Calculated properties

DFT-PBEsol gives a sheet of Y4C4IBr3 (remark: doubtful) an electron work function of 4.5 eV.
DFT (LDA) predicts that a neutral vacant Ir site in iridium dioxide (IrO$_2$) (space group P4$_2$/mnm) (supercell of 24 atoms, under iridium-rich conditions) (remark: doubtful: it includes the strain energy of another functional's geometry) has a formation energy of 3.8 eV.
DFT-PBE predicts that orthorhombic yttrium nickelate perovskite has a volume of 11 A^3/atom.
revPBE predicts that a neutral vacant Ti site (next to 6 C) in Ti$_4$C$_3$N (space group R-3m) (32-atom simulation cell) has a density of states N(E) averaged over approximately E$_F$ ± 0.4 eV of 0.272 states/eV per atom.
DFT-PBEsol gives TiNb$_2$MoN$_4$ (space group P-3m1) a density of states N(E) averaged over approximately E$_F$ ± 0.4 eV of 0.382 states/eV per atom.
MACE-MPA-0+D3(BJ) (machine-learned potential) predicts that SnGeS$_2$Se$_2$ (space group Pm) has a K$_0$ of 35 GPa.
rev-vdW-DF2 predicts that Ta2PdSe6 (space group C2/m) has a volume of 22 A^3/atom.
HSE06@PBE gives Zr$_2$Pt$_2$GeSi (space group R3m) a calculated E$_g$ of 1.4 eV.
DFT-PBE gives the (010) surface of PdNiGeSi (space group Pmc21) (18.2 Å film) a density of states N(E) averaged over approximately E$_F$ ± 0.2 eV of 0.381 states/eV per atom.
DFT-PBE gives a (010)-oriented surface of mohite (dicopper tin trisulfide) (17.1 Å thin film) (remark: doubtful: it includes the strain energy of another functional's geometry) a γ$_{surf}$ of 0.4 J m⁻².
PET-OMAD-S+D3(BJ) (machine-learned potential) predicts that a neutral Te-on-Sb antisite (site 1 of 3) in BiSb3Te6 (space group P1) (30-atom cell, from the pure elements) has a formation energy of 0.5 eV.
vdW-DF-C09 gives the (100) surface of WRuN (space group P4/nmm) (7.1 Å film) an electron work function of 4.5 eV.
DFT-r2SCAN gives SnSi$_3$Ge$_2$C$_2$ (space group Cm) a density of states N(E) averaged over approximately E$_F$ ± 0.4 eV of 0.130 states/eV per atom.
SevenNet-l3i5 (machine-learned potential) predicts that the (110) surface of thortveitite-type In2Ge2O7 (space group C2/m) (5.3 Å film) has a γ$_{surf}$ of 0.8 J m⁻².
DFT-r2SCAN gives NiCuAl3 (space group P-3m1) a density of states N(E) averaged over approximately E$_F$ ± 0.4 eV of 0.185 states/eV per atom.
DFT (LDA) gives ZrMoIr$_2$Si$_2$ (space group Pmn2$_1$) (remark: doubtful: it includes the strain energy of another functional's geometry) a ΔE$_f$ of -0.9 eV atom⁻¹.
mBJ predicts that S substituting for Cl in Na3OCl (space group Pm-3m) (1 in 8) has a calculated largest spacing between adjacent energy levels near the Fermi level of 4.858 eV and a calculated highest occupied to lowest unoccupied eigenvalue gap of 0.000 eV.
r²SCAN+rVV10 gives In4Se3S (space group R3m) (remark: doubtful: the cell and its end members may not have kept one structure) a mixing energy relative to InSe and InS in the R3m structure of 4.563 meV atom⁻¹.
DFT-PBE predicts that PbCSi6 (space group R3m) has a density of states N(E) averaged over approximately E$_F$ ± 0.4 eV of 0.225 states/eV per atom.
PW91 predicts that Mo substituting for Ta (site 2 of 2) in LaYTa2O8 (space group C2) (1 in 8) has a net magnetic moment of the simulation cell (spin only) of 1 Bohr magnetons and a maximum local spin moment of 0.732 Bohr magnetons.
PBE+rVV10L gives an isolated sheet of GaTaTe$_4$ (space group P2/m) (1 layer thick) a density of states N(E) averaged over approximately E$_F$ ± 0.2 eV of 0.387 states/eV per atom.
DFT-r2SCAN predicts that the TiNbGeSi$_3$ (100) surface (space group C2) (8.4 Å thin film) has a density of states N(E) averaged over approximately E$_F$ ± 0.2 eV of 0.483 states/eV per atom.
rev-vdW-DF2 predicts that an isolated sheet of MnNiCl$_2$I$_2$ (space group Cm) (2 monolayers) has a mean nearest-neighbour distance of 2.561 Å, a thickness d from the bottommost to the topmost atom of 9.217 Å and an average interlayer distance d of 6.221 Å.
DFT-PBE predicts that the CsCl-type cobalt aluminide (110) surface (10.0 Å thin film) has an electron work function of 4.9 eV.